| formula | symmetry | case | method | remark | result |
|---|---|---|---|---|---|
| Sb adatom on a free-standing 1T-HfS<sub>2</sub> monolayer with a nearest-neighbour S divacancy across the layer, one vacancy in the top and one in the bottom face | - | at the top of the penetration barrier | r2SCAN+rVV10 | the spin state depends on the k-mesh | Hirshfeld moment of Sb 0.00 μB; net spin moment 1 μB |
| ZnInGaO4 | R3m | Sc on Ga's site, ordered model, neutral, 1e20 defects/cm³, averaged over directions | HSE06 (partly with r2SCAN force constants) + T-matrix and Boltzmann transport | the same calculation in r2SCAN missed its lab check; the real, disordered material conducts heat much less well; probably a little high, from the phonon mesh | reduction of the lattice thermal conductivity at 300 K 2.1 %; added thermal resistivity at 300 K 0.86 m K/kW |